First-principles data

Calculations on the F$_{N}$–Be$_{Ga}$ pair in GaN (spin state with total moment 1 μB for defect charge 0 and 0 μB for defect charge -1) with HSE (remark: one charge is never the lowest (negative U); such values missed their lab check) yield an energy released on relaxing charge state 0 from the equilibrium geometry of charge state -1 to its own of 1.13 eV, a Huang–Rhys factor in charge state 0, starting from the geometry of charge state -1 of 44, an effective phonon energy at charge 0, 0/-1 configuration coordinate of 23 meV, an energy released on relaxing charge state -1 from the equilibrium geometry of charge state 0 to its own of 0.98 eV, a Huang–Rhys factor in charge state -1, starting from the geometry of charge state 0 of 31 and an effective phonon energy at charge -1, 0/-1 configuration coordinate of 28 meV.